First-principles data

## 4H-SiC in P63mc, vanadium (V, which isn't a vacancy) on Si's site next to interstitial C, 4H polytype, charge +1, spin 1, on the quasi-cubic site of Si, about C3v symmetry, nucleus: Si with 4 C at 1.86 to 1.92 Å, 3.93 Å from the atom with the most spin, mean of 3 alike
DFT-HSE06 results
remark: the ground state is unsure; the isotropic part lacks core polarization
²⁹Si A-tensor principal component of least magnitude: -9.39 MHz
²⁹Si A-tensor principal component of second-largest magnitude: -9.61 MHz
largest-magnitude principal value of the ²⁹Si hyperfine tensor: -14.7 MHz

## Si, Te-Pt pair (Te_Si–Pt_Si), charge +1, spin 1/2, about Cs symmetry, nucleus: Si with 3 Si at 2.32 to 2.36 Å and 1 Pt at 2.33 Å, 2.33 Å from the atom with the most spin
DFT-HSE06 results
remark: the isotropic part lacks core polarization
²⁹Si A-tensor principal component of least magnitude: -67.8 MHz
²⁹Si A-tensor principal component of second-largest magnitude: -68.9 MHz
largest-magnitude principal value of the ²⁹Si hyperfine tensor: -140 MHz

## beta-Si₃N₄ in P6₃/m, Pd incorporated on the Si sublattice, charge 0, spin 1, about C1 symmetry, nucleus: Si with 4 N at 1.68 to 1.74 Å, 3.07 Å from the atom with the most spin
DFT-HSE06 results
remark: the ground state is unsure; the isotropic part lacks core polarization
²⁹Si A-tensor principal component of least magnitude: 1.54 MHz
²⁹Si A-tensor principal component of second-largest magnitude: 2.71 MHz
largest-magnitude principal value of the ²⁹Si hyperfine tensor: 3.60 MHz

## alpha-quartz SiO₂, S-B pair (S_O–B_Si), charge 0, spin 1/2, about C1 symmetry, nucleus: Si with 3 O at 1.61 Å and 1 S at 2.09 Å, 2.09 Å from the atom with the most spin
DFT-HSE06 results
remark: the isotropic part lacks core polarization
²⁹Si A-tensor principal component of least magnitude: 27.1 MHz
²⁹Si A-tensor principal component of second-largest magnitude: 28.2 MHz
largest-magnitude principal value of the ²⁹Si hyperfine tensor: 28.9 MHz

## zinc-blende SiGe in F4̄3m, Hg incorporated on the Si sublattice, an ordered alloy, charge +1, spin 3/2, about Td symmetry, nucleus: Si with 4 Ge at 2.40 Å, 6.8 Å from the atom with the most spin, mean of 12 alike, the lower in isotropic coupling's size of 2 such
DFT-HSE06 results
remark: the ground state is unsure; probably depends on the cell's size; sensitive to the k-mesh; the isotropic part lacks core polarization
²⁹Si A-tensor principal component of least magnitude: 0.10 MHz
²⁹Si A-tensor principal component of second-largest magnitude: 0.48 MHz
largest-magnitude principal value of the ²⁹Si hyperfine tensor: 0.53 MHz